Simulation summary

- HfTiTe4 (space group Imma): PET-OMat-S (machine-learned potential) (remark: doubtful: it includes the strain energy of another functional's geometry) total energy with respect to the P2/c structure 28.71 meV per atom